DFT results

Pb₄AuK₃ (Pmmn)
functional: r2SCAN+rVV10
net moment: 0.00 μB per atom

Ni₄CoMn₄Mg (Amm2)
functional: r²SCAN
net moment: 1.90 μB per atom

Na5Tl2Cl7 (Cmmm)
functional: r2SCAN+rVV10
net moment: 0.00 μB per atom

CsK2Br3 (Cmcm)
functional: r2SCAN+rVV10
net moment: 0.00 μB per atom

Cr₂BaO₄ (P2₁/m)
functional: r²SCAN
net moment: 0.00 μB per atom

Fe2Co2H (I4/mmm)
functional: r²SCAN
net moment: 1.89 μB per atom

NiMn₂Na₃P₃ (P4/nmm)
functional: r²SCAN
net moment: 0.00 μB per atom

Fe₂Na₃O₅ (P1)
functional: r2SCAN+U
net moment: 0.40 μB per atom

AgLi₂As (P6₃/mmc)
functional: r²SCAN
net moment: 0.00 μB per atom

GaCd₃Sb₃ (Cc)
functional: r2SCAN+rVV10
net moment: 0.00 μB per atom

Pd₂CsSe₂ (R3̄m)
functional: HSEsol
net moment: 0.00 μB per atom

UAsP (P4/nmm)
functional: r2SCAN+rVV10
net moment: 0.00 μB per atom

FeSr₃O₅ (Immm)
functional: r2SCAN+U+rVV10
net moment: 0.44 μB per atom

PtAl (Fm-3m)
functional: r²SCAN
net moment: 0.00 μB per atom

MgIn3 (I4/mmm)
functional: GGA-PBE
net moment: 0.00 μB per atom

LiYAl2 (Cmcm)
functional: GGA-PBE
net moment: 0.00 μB per atom